ZrAuGa in P-6m2 / PBE / shear modulus 61 GPa / Young's modulus 157 GPa
Sr2YSbO6 in Fm-3m, no. 225 / r2SCANh / magnetic moment 0.00 μB per atom